amorphous InGaZnO4 of low density (4.75 g/cm³), O atom (bonded to 1 In and 2 Ga; 2.45 Å from the defect) at an O vacancy (charge +2; the missing O was bonded to 3 In; nearest metals In at 2.2 Å, In at 2.3 Å, In at 2.6 Å, Ga at 3.3 Å and Zn at 3.7 Å) / HSE06 on r²SCAN geometries (remark: such values missed their lab check; a learned potential made the glass; includes a lasting rearrangement of the glass) / ¹⁷O quadrupolar coupling constant C_Q 3.20 MHz